Calculated properties

When a neutral In-site vacancy in In<sub>2</sub>ScZn (P4/mmm) (32 atoms per supercell, pure elements as reference) is calculated with DFT (PBEsol) (remark: doubtful), the energy of formation is 1.5 eV.
We ran HSE06 hybrid DFT on a neutral Ni-on-Cu antisite in Ru2Ni3CuAl6 (P4mm) (48-atom cell, from the pure elements) (remark: doubtful: it includes the strain energy of another functional's geometry) and found that its energy of formation is -0.8 eV.
When a neutral N interstitial in PtAu (P4/nmm) (36-atom cell, Pt-rich) is calculated with r2SCAN meta-GGA (remark: doubtful), the energy of formation is 3.0 eV.
When a neutral N-site vacancy (next to 4 Ge) in Ge<sub>4</sub>HfN<sub>8</sub>Si (R3m) (28 atoms per supercell, pure elements as reference) is calculated with PET-MAD-S 1.6 (machine-learned potential), the energy of formation is 2.8 eV.
We ran DFT (PBEsol) on neutral O in an interstitial position in AgF<sub>6</sub>RbSi (P312) (27 atoms per supercell, pure elements as reference) and found that its energy of formation is 1.5 eV.
We ran HSE06 hybrid DFT on a neutral In-on-Sc antisite in In<sub>3</sub>Pd<sub>2</sub>Sc<sub>3</sub> (P-62m) (24 atoms per supercell, pure elements as reference) (remark: doubtful: it includes the strain energy of another functional's geometry) and found that its energy of formation is 1.5 eV.
We ran vdW-DF on a neutral F interstitial in ferroelectric LiNbO3 (R3c) (40-atom cell, from the pure elements) (remark: doubtful: it includes the strain energy of another functional's geometry) and found that its energy of formation is 0.5 eV.
When a neutral N-site vacancy (site 1 of 3) in N<sub>2</sub>ScY (C2) (36 atoms per supercell, pure elements as reference) is calculated with BLYP (remark: doubtful: it includes the strain energy of another functional's geometry), the energy of formation is 3.4 eV.
We ran r2SCAN+D3(BJ) on a neutral S-site vacancy (site 3 of 5) in Hf<sub>5</sub>S<sub>5</sub>Se<sub>3</sub>Te<sub>2</sub> (Cm) (30 atoms per supercell, pure elements as reference) and found that its energy of formation is 4.8 eV.
We ran PET-OMat-S (machine-learned potential) on a neutral C-site vacancy (next to 6 Ta) in C<sub>3</sub>HfTa<sub>2</sub>V (R3m) (28 atoms per supercell, pure elements as reference) and found that its energy of formation is 0.7 eV.
We ran DFT-LDA on a neutral Pt-site vacancy (site 4 of 4) in Ga<sub>2</sub>Pt<sub>9</sub>Y (P4/mmm) (24 atoms per supercell, pure elements as reference) (remark: doubtful: it includes the strain energy of another functional's geometry) and found that its energy of formation is 1.6 eV.
When neutral H in an interstitial position in MgO<sub>6</sub>Zn<sub>5</sub> (P-4m2) (48 atoms per supercell, pure elements as reference) is calculated with HSE06 hybrid DFT (remark: doubtful: it includes the strain energy of another functional's geometry), the energy of formation is 1.7 eV.
When a neutral Se-site vacancy (site 1 of 2) in Pb<sub>4</sub>Se<sub>2</sub>SnTe<sub>3</sub> (Imm2) (30 atoms per supercell, pure elements as reference) is calculated with r2SCAN+SOC (remark: doubtful: it includes the strain energy of another functional's geometry), the energy of formation is 2.2 eV.
When a neutral Sn-site vacancy (5-fold site) in AuLa<sub>2</sub>Pt<sub>4</sub>Sn<sub>3</sub> (P-4m2) (30 atoms per supercell, pure elements as reference) is calculated with DFT (PBEsol), the energy of formation is 2.3 eV.
When a neutral Mg-on-Ag antisite in AgCsMgS<sub>2</sub> (Cmme) (30 atoms per supercell, pure elements as reference) is calculated with MACE-MPA-0 (machine-learned potential), the energy of formation is -0.1 eV.
When a neutral Ga-site vacancy (next to 4 N) in Al<sub>3</sub>GaN<sub>3</sub>P (Cm) (32 atoms per supercell, pure elements as reference) is calculated with HSE06 hybrid DFT (remark: doubtful: it includes the strain energy of another functional's geometry), the energy of formation is 6.2 eV.
We ran MACE-MPA-0 (machine-learned potential) on a neutral Fe-site vacancy (9-fold site) in Ce<sub>2</sub>Co<sub>5</sub>Fe<sub>12</sub> (R-3m) (38 atoms per supercell, pure elements as reference) and found that its energy of formation is 1.5 eV.
When a neutral Pd vacancy (site 1 of 5) in ZrPd14In (P4/mmm) (32-atom cell, from the pure elements) is calculated with r2SCAN+D3(BJ)-ATM, the energy of formation is 1.6 eV.
We ran MACE-MPA-0 (machine-learned potential) on a neutral Ge-on-Pt antisite in BaGe<sub>2</sub>PtSn (I4mm) (25 atoms per supercell, pure elements as reference) and found that its energy of formation is 1.9 eV.
We ran DFT (PBEsol) on a neutral C-site vacancy (site 3 of 4) in C<sub>7</sub>Hf<sub>2</sub>Zr<sub>5</sub> (R-3m) (42 atoms per supercell, pure elements as reference) and found that its energy of formation is 1.0 eV.
When a neutral native La interstitial in BaIr<sub>4</sub>La<sub>8</sub> (P-1) (26 atoms per supercell, pure elements as reference) is calculated with HSE06 hybrid DFT (remark: doubtful: it includes the strain energy of another functional's geometry), the energy of formation is 1.0 eV.
We ran r2SCAN meta-GGA on neutral O in an interstitial position in Ag<sub>2</sub>Mg<sub>6</sub>Rh (P-3m1) (36 atoms per supercell, pure elements as reference) and found that its energy of formation is -4.3 eV.
When a neutral Se vacancy in Rb2Mn3Se4 (Ibam) (36-atom cell, from the pure elements) is calculated with MACE-MPA-0 (machine-learned potential) (remark: not the ground state), the energy of formation is 3.1 eV.
When a neutral Ca-site vacancy in CaPd<sub>7</sub> (Fm-3m) (32-atom host supercell, Pd-rich regime) is calculated with BEEF-vdW, the energy of formation is 0.9 eV.
When a neutral Hf-on-Co antisite (9-fold site) in AlCoHf (P31m) (27 atoms per supercell, pure elements as reference) is calculated with MACE-MPA-0 (machine-learned potential), the energy of formation is 2.8 eV.
We ran DFT (PBEsol) on a neutral Pd-on-As antisite in AsCuPd<sub>2</sub> (Fm-3m) (32 atoms per supercell, pure elements as reference) (remark: doubtful) and found that its energy of formation is 0.2 eV.
When a neutral Cs-site vacancy in CsI<sub>4</sub>In<sub>2</sub>Tl (P2/m) (32 atoms per supercell, pure elements as reference) is calculated with DFT (PBEsol), the energy of formation is 2.9 eV.
We ran DFT (PBEsol) on a neutral Se-on-Ga antisite in LaGaSe2 (C2) (32-atom cell, from the pure elements) and found that its energy of formation is 1.5 eV.
When a neutral native Te interstitial in Cd<sub>5</sub>HgSe<sub>4</sub>Te<sub>2</sub> (Cm) (36 atoms per supercell, pure elements as reference) is calculated with DFT (PBEsol), the energy of formation is 1.7 eV.
When a neutral Ga-site vacancy (site 1 of 6) in Ga<sub>3</sub>InSe<sub>3</sub>Te (P1) (32 atoms per supercell, pure elements as reference) is calculated with r2SCAN+D3(BJ)-ATM+SOC (remark: doubtful: it includes the strain energy of another functional's geometry), the energy of formation is 2.0 eV.
When a neutral N interstitial in Th3N4 (R-3m) (28-atom cell, N-rich) is calculated with r2SCAN meta-GGA, the energy of formation is 2.2 eV.
When a neutral Al vacancy in TiAuAl2 (P4/mmm) (32-atom cell, from the pure elements) is calculated with DFT (PBEsol), the energy of formation is 2.2 eV.